When NaGeO6I (P312) is calculated with sX-LDA, the calculated energy band gap is 5.27 eV.

We ran GGA-PBEsol on CdZn₂In₂O₆ (R3m) (at 10 GPa) and found that its lowest optical-branch frequency at the BZ center (negative for an imaginary mode) is 29.19 cm⁻¹.

When PdIn (Pm-3m) (+2% biaxial strain in the (111) plane) is calculated with GGA-PBEsol (remark: without LO-TO splitting), the highest phonon wavenumber at q = 0 (without LO–TO splitting) is 160 cm⁻¹.

When CsLiTe (Pnma) is calculated with PET-OMat-S (machine-learned potential), the lowest optical-branch frequency at the BZ center (negative for an imaginary mode) is 27.80 cm⁻¹.

When LiAgPbF₆ (P312) is calculated with AM05, the volume per atom is 14.7 Å3/atom.

We ran PET-MAD-S 1.6 (machine-learned potential) on SnSi6C (P3m1) (at 5 GPa) (remark: without LO-TO splitting) and found that its highest phonon wavenumber at q = 0 (without LO–TO splitting) is 655 cm⁻¹.

We ran PET-OMat-S (machine-learned potential) on Zr₂TiCo₆Sn₃ (Immm) and found that its shear modulus (VRH average) is 83.25 GPa, its polycrystalline Young's modulus (Hill) is 209.4 GPa, its maximum zone-centre phonon frequency ω_max of the modelled cell is 228.1 cm⁻¹, its E_mix (ref. ZrCo₂Sn and TiCo₂Sn, both Fm3̄m) is 8.374 meV per atom, its Poisson's ratio (Hill) is 0.258 and its vL (polycrystal) is 5.440 km/s.

We ran HISS on MnCr₂Se₄ (P1̄) (remark: doubtful) and found that its calculated energy band gap is 1.81 eV.

We ran r²SCAN+rVV10 on BaCdCu₂O₄ (Cmmm) and found that its formation enthalpy is -1.28 eV/atom.

We ran HSE12 on Ga₄N₃As (P3m1) (-1.5% biaxial strain in the (10-10) plane) and found that its calculated energy band gap is 0.00 eV.

When ZrTi₂Se₆ (R3̄) (+1.5% biaxial strain in the (0001) plane) is calculated with GFN1-xTB (tight binding) (remark: doubtful: it relaxed to a cell whose proportions differ from the given one's by over 8%), the calculated energy band gap is 0.00 eV.

We ran GGA-PBEsol on BaSI (Immm) and found that its me* is 0.77 m0.

When NbFe4Pd (F-43m) is calculated with GGA-PBEsol, the volume per atom is 12.3 Å3/atom.

When ordered WReS₃.₅Se₀.₅ (P3m1) is calculated with HSE06+D3(BJ), the DOS within ~0.4 eV of EF is 0.327 states/eV per atom.

We ran r²SCAN on CuSc₃As₂Te₂ (P4̄m2) (remark: without LO-TO splitting) and found that its highest phonon wavenumber at q = 0 (without LO–TO splitting) is 277 cm⁻¹.

We ran PET-OMat-S (machine-learned potential) on CaRhAl4Si2 (P4/mmm) and found that its elastic stiffness c44 is 49.71 GPa, its Poisson's ratio (Hill) is 0.287, its vL (polycrystal) is 6.434 km/s, its transverse sound velocity vt of the polycrystalline aggregate is 3.515 km/s and its θD from elastic constants is 444.1 K.